[DFT-r2SCAN] O vacancy next to 2 substitutional N on 2 neighboring O sites, near the interface of amorphous Al₂O₃ on amorphous InGaZnO₄, in the amorphous Al₂O₃, 0.6 Å away from interface 1 (remark: one site in one model; a lower structure may be missing; involves a charge at which two N have bonded as N2 or its anion; includes a wider rearrangement of the stack; an unsure charge correction; not checked against measurements): passivation reaction energy (negative if exothermic) exchanging atoms with N2 molecules and O2 molecules (Fermi level at mid-gap of amorphous InGaZnO4) = 5.22 eV